Computed values

| Compound | Space group | Case | Method | Remark | A_iso(⁶⁹Ga) [MHz] | Dipolar hyperfine coupling T(⁶⁹Ga) (A∥ = A_iso + 2T) [MHz] |
|---|---|---|---|---|---|---|
| GaN | - | Sr_Ga center, charge +1, spin 1, about Cs symmetry, nucleus: Ga with 4 N at 1.91 to 1.96 Å, 1.96 Å from the atom with the most spin, mean of 2 alike | HSE | the isotropic part lacks core polarization | -44.5 | -0.66 |
| MgO | - | Ga_Mg center, charge 0, spin 1/2, about Oh symmetry, nucleus: Ga with 6 O at 2.16 to 2.19 Å, part of the defect and with the most spin | DD-PBE0 on HSE06 geometries | this charge is never the stable one; the isotropic part lacks core polarization | 8649 | 0.00 |
| GaP | - | Cd_Ga–O_P center, charge -1, spin 1/2, about C3v symmetry, nucleus: Ga with 4 P at 2.36 to 2.38 Å, 4.0 Å from the atom with the most spin, mean of 6 alike | r2SCAN on HSE06 geometries | this charge is never the stable one; probably depends on the cell's size; the isotropic part lacks core polarization; in a test radical the isotropic part was over 25% off the all-electron value | 119 | 3.04 |
| sapphire (Al2O3) | - | Ga_Al–Mg_Al center, charge +1, spin 1, about C1 symmetry, nucleus: Ga with 6 O at 1.90 to 2.06 Å, part of the defect, 4.86 Å from the atom with the most spin | PBEsol on HSE06 geometries | the isotropic part lacks core polarization | -10.1 | 0.96 |
| β-Ga2O3 | C2/m | Te on O's site, charge +1, spin 1/2, on the O site with 3 Ga at a mean 1.91 Å, about Cs symmetry, nucleus: Ga with 6 O at 1.94 to 2.10 Å, 4.37 Å from the atom with the most spin, mean of 2 alike | PBEsol on HSE06 geometries | this charge is never the stable one; the isotropic part lacks core polarization | 29.1 | 2.81 |
| AsGa | - | Ga_As–Ga_As center, charge 0, spin 1, about Cs symmetry, nucleus: Ga with 3 As at 2.44 to 2.45 Å and 1 Ga at 2.57 Å, 2.57 Å from the atom with the most spin, mean of 2 alike | PBEsol on HSE06 geometries | the ground state is unsure; not a gapped ground state in this method; the isotropic part lacks core polarization | 146 | 26.0 |
| GaInO4Zn | P2/m | N_O–V_In center, Ga and Zn ordered in rows, charge -1, spin 1/2, on the In site with 6 O at a mean 2.19 Å and the O site with 1 Ga and 3 In at a mean 2.15 Å, about C1 symmetry, nucleus: Ga with 4 O at 1.83 to 2.09 Å and 1 N at 2.00 Å, 2.0 Å from the atom with the most spin | HSE | this charge is never the stable one; the isotropic part lacks core polarization | -76.2 | 2.43 |
| monoclinic O2Zr | - | Ga_Zr–V_O center, charge +2, spin 1/2, on the O site with 3 Zr at a mean 2.09 Å, about C1 symmetry, nucleus: Ga with 5 O at 1.92 to 2.03 Å, part of the defect, 1.97 Å from the atom with the most spin | r2SCAN on HSE06 geometries | the isotropic part lacks core polarization; in a test radical the isotropic part was over 25% off the all-electron value | -80.2 | 0.83 |